First-principles data

According to r2SCANh, Fe4O5 [Cmcm] has a calculated density of 5.74 g/cm3.
According to r2SCAN meta-GGA, Be2B2O5 [C2] has a calculated density of 3.12 g/cm3, an energy relative to competing phases of 64 meV/atom and an energy of cohesion of 6.50 eV atom⁻¹.
At the r2SCAN meta-GGA level, K3OsN3 [P6_3/m] shows a calculated density of 3.61 g/cm3, an energy relative to competing phases of 7 meV/atom and an energy of cohesion of 3.85 eV atom⁻¹.
According to r2SCAN meta-GGA, Ca4Dy2NiAl2O11 [Immm] has a calculated density of 5.57 g/cm3 and an energy relative to competing phases of 30 meV/atom.
At the r2SCAN+rVV10 level, CdSnTe2 [I-42d] shows a calculated density of 5.94 g/cm3, an energy relative to competing phases of 203 meV/atom and an energy of cohesion of 2.62 eV atom⁻¹.
At the r2SCAN+rVV10 level, NbNOF6 [P4_2cm] shows a calculated density of 3.02 g/cm3, an energy relative to competing phases of 15 meV/atom and an energy of cohesion of 4.66 eV atom⁻¹.
According to r2SCAN meta-GGA, NiCuSi4 [P4/mmm] has a calculated density of 4.68 g/cm3, an energy relative to competing phases of 162 meV/atom, an energy of cohesion of 4.57 eV atom⁻¹ and a DOS at E_F of 0.33 per eV per atom.
At the r2SCAN+rVV10 level, Tl3Te4 [I-43d] shows a calculated density of 8.42 g/cm3, an energy relative to competing phases of 186 meV/atom, an energy of cohesion of 2.49 eV atom⁻¹ and a DOS at E_F of 0.32 per eV per atom.
At the r2SCAN meta-GGA level, HgZn3 [Pnma] shows a calculated density of 9.50 g/cm3, an energy of cohesion of 1.12 eV atom⁻¹ and a DOS at E_F of 0.234 per eV per atom.
According to r2SCAN meta-GGA, HgW6O18 [P6] has a calculated density of 7.67 g/cm3, an energy relative to competing phases of 18 meV/atom and an energy of cohesion of 6.18 eV atom⁻¹.
According to r2SCAN+rVV10, BaHg2Zn2S5 [P2221] has a calculated density of 5.92 g/cm3, an energy relative to competing phases of 73 meV/atom and an energy of cohesion of 3.17 eV atom⁻¹.
At the r2SCAN meta-GGA level, Ca2YNi [Cmcm] shows a calculated density of 3.05 g/cm3, an energy relative to competing phases of 18 meV/atom, an energy of cohesion of 3.40 eV atom⁻¹ and a DOS at E_F of 0.76 per eV per atom.